First-principles data

Calculations on Ca$_2$HfTaP$_4$ (No. 10) with DFT (r2SCAN) yield a real part of the dielectric function at 633 nm of 2.7 and a dielectric loss factor ε″ at 633 nm wavelength of 11.
Calculations on V$_3$Fe (No. 123) with DFT (r2SCAN) yield an Im ε$_{inter}$ at ħω = 0.5 eV of 80, an Im ε$_{inter}$ at ħω = 0.75 eV of 55, an Im ε$_{inter}$ at ħω = 1 eV of 45, an Im ε$_{inter}$ at ħω = 1.25 eV of 41, an Im ε$_{inter}$ at ħω = 1.5 eV of 32 and an Im ε$_{inter}$ at ħω = 2 eV of 30.
Calculations on NbP$_2$Se$_6$ (No. 1) with r2SCAN+rVV10 yield a site-projected magnetic moment of Nb of 0.62 Bohr magnetons.
With DFT (r2SCAN), we obtain for Al$_2$O$_3$ (No. 14) an energy separation between the two highest valence bands of 0.00 eV.
With r2SCAN+rVV10, we obtain for TlAgOsCl$_6$ (No. 5) an EFG V$_{zz}$ (Tl) of 5.49 ×10²¹ V/m², a η of the EFG at Tl of 0.28, an EFG V$_{zz}$ (Ag) of -6.89 ×10²¹ V/m² and a η of the EFG at Ag of 0.60.
Calculations on Sc$_4$IrSb (No. 11) with DFT (r2SCAN) yield a V/N of 21 A^3/atom.
Calculations on Ti2TaRh3 (P4/mmm) with DFT (r2SCAN) yield a Ta quadrupolar coupling constant C$_Q$ (absolute value) of 258 MHz and a highest ν$_{NQR}$(Ta) of 55.4 MHz.
Calculations on ordered Hf$_{0.625}$Zr$_{0.375}$ (No. 25) with DFT (r2SCAN) yield a σ$_{abs}$/V for a small spherical nanoparticle in water at λ = 400–700 nm of 11 μm²/μm³ and a σ$_{abs}$/V for a small spherical nanoparticle in water at λ = 700–1350 nm of 4.1 μm²/μm³.
With DFT (r2SCAN), we obtain for Ba3Sb2O8 (R-3m) an elastic constant C$_{11}$ of 100 GPa, an elastic constant C$_{12}$ of 41.8 GPa, an elastic constant C$_{13}$ of 57.3 GPa, an elastic constant C$_{33}$ of 177 GPa, an elastic constant C$_{44}$ of 25.6 GPa and an elastic constant C$_{14}$ of -4.1 GPa.
With r2SCAN shifted to the HSE06 gap, we obtain for LiMgScF6 (P42nm) a RI (long-wavelength limit) of 1.44, an ion-clamped dielectric constant of 2.07, a n at 589 nm of 1.44, a birefringence Δn at long wavelengths of 0.027, a birefringence (λ = 589 nm) of 0.028 and a V$_d$ of 96.
With DFT (r2SCAN), we obtain for Sc4Rh2Au (R-3m) a L* of 75, a CIELAB a* of -1, a CIELAB b* of 16 and a colour coordinate C* (CIELAB) of 16.
With r2SCAN+rVV10, we obtain for Ca$_5$Sb$_3$F (No. 140) a hole effective mass in the ab plane of 0.26 m_e and a c-axis hole mass m$_h$,c of 1.3 m_e.
Calculations on (NH$_4$)$_4$Rh(NO$_3$)Cl$_6$ (No. 155) with r2SCAN+rVV10 yield an electron density-of-states effective mass of 5.7 m_e, a CB effective density of states at 300 K of 3.4e+20 cm^-3, a gap to the next-higher conduction band of 0.28 eV, a hole effective mass of 8.4 m_e, a valence band DOS mass of 17 m_e and a N$_V$ (300 K) of 1.8e+21 cm^-3.
Calculations on Al(TeO3)F (P21/c) with GW (G0W0 from r2SCAN) yield a calculated band gap of 6.5 eV.
Calculations on Sr2PbF8 (Cm) with r2SCAN + SOC yield a valence-band spin splitting Δ$_v$ of 1 meV and a conduction-band spin splitting of 0.00 meV.
With r2SCAN+rVV10 shifted to the HSE06 gap, we obtain for C$_{12}$H$_{12}$FN$_5$O$_3$ (No. 2) a RI (long-wavelength limit) of 1.78, an ion-clamped dielectric constant of 3.18, a n at 589 nm of 1.83, a birefringence Δn at long wavelengths of 0.481, a birefringence (λ = 589 nm) of 0.544 and a V$_d$ of 21.
With DFT (r2SCAN), we obtain for Au$_2$HfIn (No. 225) a plasma energy ħω_p of 5.80 eV, a Fermi velocity v$_F$ (rms) of 9.60 ×10⁵ m/s and an interconnect figure of merit ρλ of 14.1 ×10⁻¹⁶ Ω m².
Calculations on NiMnS3 (R-3) with DFT (r2SCAN) yield an average Bader charge of Ni of 0.84 e, an average Bader charge of Mn of 1.31 e and an average Bader charge of S of -0.72 e.
With DFT (r2SCAN), we obtain for Sr2Au3In (Fmmm) a DOS at the Fermi level of 0.59 per eV per atom.
With DFT (r2SCAN), we obtain for ScZrMnCo$_3$ (No. 160) an average Bader charge of Sc of 1.45 e, an average Bader charge of Zr of 1.33 e, an average Bader charge of Mn of -0.22 e and an average Bader charge of Co of -0.85 e.
Calculations on CaSeO$_4$ (No. 141) with DFT (r2SCAN) yield an electron density-of-states effective mass of 0.55 m_e, a CB effective density of states at 300 K of 1e+19 cm^-3, a gap to the next-higher conduction band of 1.54 eV, a hole effective mass of 4.0 m_e, a valence band DOS mass of 5.6 m_e and a N$_V$ (300 K) of 3.4e+20 cm^-3.
With r2SCAN+rVV10, we obtain for C$_{24}$H$_{14}$O (No. 4) an average Bader charge of C of 0.00 e, an average Bader charge of H of 0.09 e and an average Bader charge of O of -1.18 e.
With r2SCAN shifted to the HSE06 gap, we obtain for Ag$_3$OF (No. 14) a RI at 589 nm (along b) of 2.79, a refractive index at 589 nm in a direction 40° from the a axis of 3.12 and an index of refraction at 589 nm for light polarized 18° from the c-axis of 3.75.
With r2SCAN+rVV10, we obtain for La$_4$IrSe$_3$ (No. 65) a Bader volume averaged over La sites of 22.9 Å^3, a Bader volume averaged over Ir sites of 34.5 Å^3 and a Bader volume averaged over Se sites of 33.4 Å^3.
With DFT (r2SCAN), we obtain for LaFeCoB2 (I-4m2) a σ$_{abs}$/V for a small spherical nanoparticle in water at λ = 400–700 nm of 16 μm²/μm³ and a σ$_{abs}$/V for a small spherical nanoparticle in water at λ = 700–1350 nm of 6.3 μm²/μm³.
Calculations on Y$_3$RhIr$_2$In$_3$ (No. 189) with DFT (r2SCAN) yield a plasma energy ħω_p of 3.27 eV, a Fermi velocity v$_F$ (rms) of 3.89 ×10⁵ m/s, an interconnect figure of merit ρλ of 19.4 ×10⁻¹⁶ Ω m², a minimum plasma frequency of 2.69 eV, a ħω_p (max) of 4.20 eV and a resistivity–mean free path product along the best axis of 11.6 ×10⁻¹⁶ Ω m².
With r2SCAN+U, we obtain for PuTa$_2$O$_7$ (No. 12) a magnitude of the Pu spin magnetic moment with spin-orbit coupling of 3.51 Bohr magnetons and a total m$_s$ (with SOC) of 3.86 μB per formula unit.
With DFT (r2SCAN), we obtain for Ca$_3$ZnIn$_2$ (No. 65) a ρλ product along the least favorable axis of 12.8 ×10⁻¹⁶ Ω m².
Calculations on Li4PdSnO6 (C2) with DFT (r2SCAN) yield a K/μ of 1.77, a longitudinal wave speed c$_L$ of 6.01 km s⁻¹, a sound velocity v$_T$ (shear mode) of 3.41 km s⁻¹, an average speed of sound of 3.80 km s⁻¹, a Debye temperature of 534 K and a theoretical minimum κ$_L$ of 1.6 W m⁻¹ K⁻¹.
With DFT (r2SCAN), we obtain for Cu$_3$InCr$_8$S$_{16}$ (No. 160) a volume dependence of the magnetic moment, ∂ln m/∂ln V of 0.54 and a bulk modulus (K) of 94.7 GPa.
Calculations on YbPtIn$_2$ (No. 63) with DFT (r2SCAN) (remark: metallic, and in good metals electrons carry most of the heat) yield a K/μ of 2.58, a longitudinal wave speed c$_L$ of 3.40 km s⁻¹, a sound velocity v$_T$ (shear mode) of 1.72 km s⁻¹, an average speed of sound of 1.92 km s⁻¹, a Debye temperature of 204 K and a theoretical minimum κ$_L$ of 0.48 W m⁻¹ K⁻¹.
With DFT (r2SCAN), we obtain for K2HgPo (Fm-3m) a r2SCAN band gap without spin-orbit coupling of 1.89 eV.